With DFT (LDA), we obtain for neutral V_Cu (next to 9 Cu, 2 La and 1 Ni) in Cu11LaNi [P-1] (26-atom cell) a DOS within ~0.4 eV of EF of 0.395 states/eV per atom.

Calculations on a neutral Rh interstitial in Sc2Rh5P2 [P4/mmm] (36-atom cell) with rVV10 yield a DOS within ~0.4 eV of EF of 0.464 states/eV per atom.

With DFT (r2SCAN), we obtain for Au_Ti in corundum-type titanium(III) oxide [R-3c] (25% Au) a DOS within ~0.4 eV of EF of 0.668 states/eV per atom.

Calculations on BLaPtRh2 [P2/m] with HISS yield a DOS within ~0.4 eV of EF of 0.139 states/eV per atom.